First-principles data

## Mo(110) (clean surface), O atom (bonded to H and C, and to 2 Mo of the surface) of intact adsorbed hexafluoroacetylacetone (enol), 0.89 nm⁻² coverage
r2SCAN ΔSCF on r2SCAN+rVV10 geometries results
remark: its lab check passed, but had no case like this
core-level O 1s binding energy (from the Fermi level, calibrated to one measured line): 533.93 eV

## Ir(111) (clean surface), O atom (in CO; bonded to C) of the adsorbed product of the step CoCp(CO)2 → Co(C5H5)(CO)* + CO*, 0.98 nm⁻² coverage
RPBE ΔSCF on r2SCAN+rVV10 geometries results
remark: its lab check passed, but had no case like this; the product may have lower forms
core-level O 1s binding energy (from the Fermi level, calibrated to one measured line): 530.17 eV

## W(110) (clean surface), O atom (in C5O5W; bonded to C, and to W of the surface) of reacted W(CO)6 (split into C5O5W (on W) and CO (on W)), 0.88 nm⁻² coverage
r2SCAN ΔSCF on r2SCAN+rVV10 geometries results
remark: its lab check passed, but had no case like this; other products may be lower
core-level O 1s binding energy (from the Fermi level, calibrated to one measured line): 530.84 eV

## gaseous trifluoroacetic acid (CF3COOH), O atom (bonded to C), free molecule
HSE06 ΔSCF on r2SCAN+rVV10 geometries results
core-level O 1s binding energy (from the vacuum level, calibrated to one measured line): 539.50 eV
core-level O 1s binding-energy shift (relative to O bonded to 2 H in gaseous H2O): -0.40 eV

## non-crystalline Al2O3 carrying 7.2 OH per nm² of surface, O atom (in CH3O3S; bonded to S, and to Al of the surface) of reacted MeSO3H (split into CH3O3S (on Al) and H (on O)), 0.90 nm⁻² coverage
r2SCAN ΔSCF on r2SCAN+rVV10 geometries results
remark: its lab check passed, but had no case like this; one small patch, and a learned potential made the glass; the surface is metastable, as it has a lower form; other products may be lower
core-level O 1s binding energy (from the vacuum level of the adsorbate-free surface, calibrated to one measured line): 537.75 eV
core-level O 1s binding-energy shift (relative to the substrate's own line): 1.72 eV
initial-state part of the O 1s shift (relative to the substrate's own line): 1.22 eV
final-state (screening) part of the O 1s shift (relative to the substrate's own line): 0.50 eV

## Si4O5N2 on Si(001), mean line of the regular O atoms inside the amorphous Si4O5N2 in a stack
r2SCAN ΔSCF on HSE06 geometries results
remark: one small model of the interface
core-level O 1s binding energy (from the valence band maximum of Si, calibrated to one measured line): 532.35 eV

## non-crystalline SiO2 carrying 4.1 OH per nm² of surface, surface O atom (bonded to Si, and to Al of the adsorbate; level with the adsorbate-free surface's top heavy atom; one of 2 alike) beside the adsorbed product of the step O-H* + O-AlEt2* → (O)2AlEt* + C2H6 (earlier: AlEt3 monomer binds at O-H and loses Et as C2H6), 0.69 nm⁻² coverage
PBEsol ΔSCF on r2SCAN+rVV10 geometries results
remark: its lab check passed, but had no case like this; one small patch, and a learned potential made the glass; the surface is metastable, as it has a lower form; the product may have lower forms
core-level O 1s binding energy (from the vacuum level of the adsorbate-free surface, calibrated to one measured line): 537.67 eV
core-level O 1s binding-energy shift (relative to the substrate's own line): -0.49 eV

## bare (-111) surface of monoclinic HfO2, O atom (bonded to C; 2.9 Å above the adsorbate-free surface's top heavy atom; one of 2 alike) of intact adsorbed Mo(CO)6, 0.76 nm⁻² coverage
HSE06 ΔSCF on r2SCAN+rVV10 geometries results
remark: its lab check passed, but had no case like this
core-level O 1s binding energy (from the vacuum level of the adsorbate-free surface, calibrated to one measured line): 538.30 eV
core-level O 1s binding-energy shift (relative to the substrate's own line): 2.82 eV

## rutile GeO2(110) fluorinated to 5.6 bridging and 5.6 terminal F atoms nm⁻², surface O atom (bonded to 3 Ge; 1.8 Å below the surface's top heavy atom; one of 12 alike)
r2SCAN ΔSCF on r2SCAN+rVV10 geometries results
remark: its lab check passed, but had no case like this
core-level O 1s binding energy (from the vacuum level, calibrated to one measured line): 539.34 eV
core-level O 1s binding-energy shift (relative to the substrate's own line): 0.03 eV
initial-state part of the O 1s shift (relative to the substrate's own line): -0.16 eV
final-state (screening) part of the O 1s shift (relative to the substrate's own line): 0.19 eV

## bare amorphous InGaZnO4, O atom (bonded to Ru, and to In of the surface) of intact adsorbed RuO4, coverage 0.86 per nm²
PBEsol ΔSCF on r2SCAN+rVV10 geometries results
remark: its lab check passed, but had no case like this; one small patch, and a learned potential made the glass; less sure, as electrons probably drifted into a level that the hole pulls down
core-level O 1s binding energy (from the vacuum level of the adsorbate-free surface, calibrated to one measured line): 536.39 eV
core-level O 1s binding-energy shift (relative to the substrate's own line): 0.30 eV

## bare NiSi(010), in the setting Pnma, whose b is the shortest axis, O atom (bonded to 2 Si and Ni of the surface) of reacted O3 (split into O (on Si) and 2 × O (on Ni and Si)), coverage 0.89 per nm²
r2SCAN ΔSCF on r2SCAN+rVV10 geometries results
remark: its lab check passed, but had no case like this; the thin slab distorts; the surface is metastable, as it has a lower form; other products may be lower
core-level O 1s binding energy (from the Fermi level, calibrated to one measured line): 531.07 eV

## bare RuAl(110), O atom (in Cl3OW; bonded to W, and to Al of the surface) of reacted WOCl4 (split into Cl3OW (on Al and Ru) and Cl (on Al and Ru)), coverage 1.00 per nm²
r2SCAN ΔSCF on r2SCAN+rVV10 geometries results
remark: its lab check passed, but had no case like this; other products may be lower
core-level O 1s binding energy (from the Fermi level, calibrated to one measured line): 530.26 eV

## gaseous dimethyl ether (Me2O), O atom (bonded to 2 C), free molecule
HSE06 ΔSCF on r2SCAN+rVV10 geometries results
core-level O 1s binding energy (from the vacuum level, calibrated to one measured line): 538.62 eV
core-level O 1s binding-energy shift (relative to O bonded to 2 H in gaseous H2O): -1.28 eV

## monoclinic ZrO2(001) hydroxylated to 7.5 bridged OH groups/nm²
HSE06 ΔSCF on r2SCAN+rVV10 geometries results
remark: its lab check passed, but had no case like this
core-level O 1s binding energy (interior line, about 5 Å deep, from the vacuum level, calibrated to one measured line): 535.05 eV

## (111) surface of TiN with a full oxygen overlayer where the next nitrogen layer would lie and hydrogen on every third oxygen atom, O atom (in HO2; bonded to H and O, and to Ti of the surface) of reacted O2 (turned into HO2 (with H from the slab, on Ti)), 1.08 nm⁻² coverage
RPBE ΔSCF on r2SCAN+rVV10 geometries results
remark: its lab check passed, but had no case like this; an idealized termination; other products may be lower
core-level O 1s binding energy (from the Fermi level, calibrated to one measured line): 533.19 eV

## bare Ru(0001), O atom (in CO; bonded to C; one of 2 alike) of the adsorbed product of the step Co(C5H5)(CO)* → Co(C5H5)* + CO* (earlier: CoCp(CO)2 dissociates at its bond to CO), coverage 0.99 per nm²
RPBE ΔSCF on r2SCAN+rVV10 geometries results
remark: its lab check passed, but had no case like this; not fully relaxed in its magnetic state; may be in another magnetic state; the product may have lower forms
core-level O 1s binding energy (from the Fermi level, calibrated to one measured line): 531.73 eV

## (0001) face of wurtzite-structure ZnO after hydroxylation, carrying 5.6 OH bridges per nm², surface O atom (bonded to H and 2 Zn; accepting an H bond from O, donating an H bond to O; 0.3 Å above the adsorbate-free surface's top heavy atom) beside reacted acetic acid (split into C2H3O2 (on Zn) and H (on O)), 0.92 nm⁻² coverage
PBEsol ΔSCF on r2SCAN+rVV10 geometries results
remark: the slab has an unscreened polarization field; the slab's own field lowers the top's lines by roughly 0.2 eV against the substrate's; other products may be lower
core-level O 1s binding energy (from the vacuum level of the adsorbate-free surface, calibrated to one measured line): 534.36 eV
core-level O 1s binding-energy shift (relative to the substrate's own line): 0.83 eV

## clean IrO2(110), surface O atom (bonded to 3 Ir; 1.1 Å below the surface's top heavy atom; one of 12 alike)
r2SCAN ΔSCF on r2SCAN+rVV10 geometries results
remark: its lab check passed, but had no case like this; the thin slab distorts
core-level O 1s binding energy (from the Fermi level, calibrated to one measured line): 530.04 eV
core-level O 1s binding-energy shift (relative to the substrate's own line): -0.04 eV
initial-state part of the O 1s shift (relative to the substrate's own line): 0.04 eV
final-state (screening) part of the O 1s shift (relative to the substrate's own line): -0.08 eV

## β-Si3N4(0001) surface with 6.0 NH2 and 6.0 NH groups per nm², O atom (in C5HF6O2, which has no bond to the surface; bonded to C; accepting an H bond from N; one of 2 alike) of reacted hexafluoroacetylacetone (enol) (split into C5HF6O2 (with no bond to the surface) and H (on N)), 0.67 nm⁻² coverage
HSE06 ΔSCF on r2SCAN+rVV10 geometries results
remark: its lab check passed, but had no case like this; other products may be lower
core-level O 1s binding energy (from the vacuum level of the adsorbate-free surface, calibrated to one measured line): 535.04 eV

## non-crystalline Ta2O5 carrying 4.7 OH per nm² of surface
PBEsol ΔSCF on r2SCAN+rVV10 geometries results
remark: its lab check passed, but had no case like this; one small patch, and a learned potential made the glass; the surface is metastable, as it has a lower form
core-level O 1s binding energy (interior line, about 6 Å deep, from the vacuum level, calibrated to one measured line): 535.34 eV

## gaseous trimethoxyborane (B(OMe)3), O atom (bonded to B and C; one of 3 alike), free molecule
r2SCAN ΔSCF on r2SCAN+rVV10 geometries results
core-level O 1s binding energy (from the vacuum level, calibrated to one measured line): 538.34 eV
core-level O 1s binding-energy shift (relative to O bonded to 2 H in gaseous H2O): -1.56 eV
initial-state part of the O 1s shift (relative to O bonded to 2 H in gaseous H2O): -0.07 eV
final-state (screening) part of the O 1s shift (relative to O bonded to 2 H in gaseous H2O): -1.49 eV

## monoclinic HfO2(010) between W(110) electrodes, O atom (bonded to 3 Hf at 2.03 to 2.15 Å; 4.4 Å into the monoclinic HfO2(010) from the electrode's outer plane) in a stack
r2SCAN ΔSCF results
remark: atoms' shifts narrowly missed their lab check; one small model of the interface; the oxide's binding energies are probably too high
core-level O 1s binding energy (from the Fermi level, calibrated to one measured line): 530.95 eV

## bare Al(111), O atom (bonded to C, and to Al of the surface) of intact adsorbed acetic acid, coverage 0.91 per nm²
RPBE ΔSCF on r2SCAN+rVV10 geometries results
remark: its lab check passed, but had no case like this
core-level O 1s binding energy (from the Fermi level, calibrated to one measured line): 531.06 eV

## orthorhombic Hf0.5Zr0.5O2 capacitor with W(001) electrodes and 6.0 excess oxygen atoms per nm², O atom (bonded to 1 W at 1.85 Å and 1 Hf at 1.96 Å with an angle of 126°; 1.5 Å into the orthorhombic Hf0.5Zr0.5O2 from the electrode's outer plane that the polarization points away from) in a stack
LAK ΔSCF on r2SCAN geometries results
remark: atoms' shifts narrowly missed their lab check; one small model of the interface; the stack has a lower, rebuilt form; the oxide's binding energies are probably too high
core-level O 1s binding energy (from the Fermi level, calibrated to one measured line): 530.07 eV

## (2×1)-reconstructed Si0.5Ge0.5(100) with each dimer atom capped by a single H, O atom (in O2; bonded to O, and to Si of the surface) of reacted O3 (split into O (on Si) and O2 (on Ge and Si)), 0.82 nm⁻² coverage
HSE06 ΔSCF on r2SCAN+rVV10 geometries results
remark: one random arrangement of the alloy; other products may be lower; less sure, as electrons probably drifted into a level that the hole pulls down
core-level O 1s binding energy (from the vacuum level of the adsorbate-free surface, calibrated to one measured line): 537.00 eV